DFT results

[HSE06] N4Nb3Zr(11-20) surface (space group P-6m2), thickness t = 4.5 Å: near-Fermi-level density of states (DOS, window half-width ≈ 0.2 eV) = 0.497 states/eV per atom
[rMS-RPBEl] As3In6P2Sb(110) surface (space group P2/m), thickness t = 3.4 Å (remark: doubtful: the gap is so narrow that the bands may be crossed or inverted): computed E_g (direct) = 0.206 eV
[r2SCAN] Sc2Co3Ga (space group P63/mmc), (10-10) surface, 12.9 Å film: computed band-gap energy = 0.0 eV
[PET-OMAD-S (machine-learned potential)] Au2Cu2Pd (space group C2/m): K_0 = 167 GPa
[SOGGA11] CaPdPt2Sr3 (space group R3m): atomic volume = 29 Å³/atom
[HSE12s] Ni7Pd (space group Fm-3m), neutral nickel antisite on the palladium site, 32-atom simulation cell (remark: doubtful: the run may have ended in a false, metastable or unconverged electronic or spin state): near-Fermi-level density of states (DOS, window half-width ≈ 0.4 eV) = 0.257 states/eV per atom, spin polarisation near the Fermi level = -24.85 %, net spin magnetization integrated over the cell = 30.14 μB, maximum site-projected spin moment = 1.241 μB
[N12] Fe4Ni8Y (space group C2/m), neutral missing nickel atom (14-fold site), relative to the pure elements, supercell of 26 atoms (remark: doubtful: it includes the strain energy of another functional's geometry): energy of formation = 2.1 eV
[optB88-vdW] NbSbZr (space group Pnma): near-Fermi-level density of states (DOS, window half-width ≈ 0.4 eV) = 0.511 states/eV per atom
[BEEF-vdW] La3Ag2NiGa3 (space group P-62m): near-Fermi-level density of states (DOS, window half-width ≈ 0.4 eV) = 0.773 states/eV per atom
[PBEsol] AsPd4Sn3Sr2 (space group P-4m2): near-Fermi-level density of states (DOS, window half-width ≈ 0.4 eV) = 0.484 states/eV per atom
[PBEsol] Au2Si2Yb(100) surface (space group I4/mmm), thickness t = 10.6 Å: specific surface energy = 1.2 J m⁻²
[r2SCAN] Bi4Sb2S2Te7, Cd substituting for Bi (site 2 of 4) in a sheet, 25% Cd: unit cell dimension a = 4.197 Å, height difference Δz between the highest and lowest atoms = 8.120 Å, mean dopant-site bond length (CN = 6) = 3.224 Å, relative variation of the area per atom = -2.088 %